Computed values

## CaZn2Sn2 (No. 69)
SG4 results
near-Fermi-level density of states (DOS, window half-width ≈ 0.4 eV): 0.233 states/eV per atom